Calculated properties

GGA-PBEsol predicts that a (100)-oriented SrPdCdGa₂ surface (P4/nmm, no. 129) (film 8.8 angstroms in thickness) (remark: doubtful) has an electronic DOS in a window of about ±0.2 eV centered on the Fermi energy of 0.446 states/eV per atom.